Calculated properties

originally adsorbate-free Ge(100) with buckled dimer rows in p(2×2) order, with 7.8 F nm⁻² added by adsorption, 1.28 nm² supercell by r2SCAN+rVV10 (remark: a rebuilt layer, which a real surface needn't reach; this method missed its lab check on level shifts) → vacuum-level shift ΔE$_{vac}$ from the unmodified surface, with the slab-interior potential as reference 1.93 eV
diamond(100) slab with O surface coverage of 23.7 atoms per square nanometre, built from the bare (2×1) surface with symmetric dimers, 1.01 nm² supercell by rev-vdW-DF2//r2SCAN+rVV10 (remark: a rebuilt layer, which a real surface needn't reach; r2SCAN+rVV10 missed its lab check on level shifts; r2SCAN+rVV10's magnetism here may be an artefact) → vacuum-level shift ΔE$_{vac}$ from the unmodified surface, with the slab-interior potential as reference 3.13 eV
OH-terminated a-SiO$_{2}$ (rearranged) after substitution of Cl for 2.8 OH per nm², 1.45 nm² supercell by r2SCAN+rVV10 (remark: a rebuilt layer, which a real surface needn't reach; one patch of a glass that a learned potential made) → vacuum-level shift ΔE$_{vac}$ from the unmodified surface, with the slab-interior potential as reference 0.77 eV
silicon (100)-(2×1) with a single hydrogen on each dimer atom, after adsorbing 2.5 HF per square nanometre, 1.18 nm² supercell by r2SCAN+rVV10 (remark: a rebuilt layer, which a real surface needn't reach; this method missed its lab check on level shifts) → vacuum-level shift ΔE$_{vac}$ from the unmodified surface, with the slab-interior potential as reference 0.32 eV